Simulation summary

When YCrB4 (Cmmm) (no spin) is calculated with r2SCAN, the ΔE_f is -0.65 eV per atom. When Ba₅PdZn₄ (P-1) is calculated with r2SCAN, the ΔE_f is -0.26 eV per atom. We ran PBEsol on NbFe₄Al₅ (C2/m) and found that its theoretical energy gap is 0.00 eV. We ran PBE on Rh₂Pd₂PtIn₆ (P4/mmm) and found that its net magnetization is 0.00 Bohr magnetons per atom. When NiCrO4 (Cmcm) is calculated with HSE06, the max. atomic moment is 1.70 μ_B, the magnetization is 0.00 T and the energy gain of the FM state over the most stable alternative spin configuration is -5 meV per magnetic atom. We ran r2SCAN on Ni3HgGeS2 (R-3m) and found that its ΔE_f is -0.24 eV per atom. We ran r2SCAN on Y₂ThS₄ (P4/mmm) and found that its net magnetization is 0.00 Bohr magnetons per atom. When Tl4Ni7(PO4)6 (Cm) is calculated with r²SCAN+U, the ΔE_f is -1.94 eV per atom. We ran PBEsol on LiPd3 (Pm-3m) and found that its net magnetization is 0.00 Bohr magnetons per atom. When Nb(BF4)F4 (Cmcm) is calculated with r2SCAN, the cell volume per atom is 13.9 A^3/atom. When Cs₂HgTe₂ (Ibam) is calculated with PBE, the theoretical E_g (direct) is 1.80 eV. We ran r²SCAN+D4 on Ge₂Sb₂Te₄Se (P3m1) and found that its mass density is 6.25 g/cm^3 and its energy relative to competing phases is 36 meV atom⁻¹.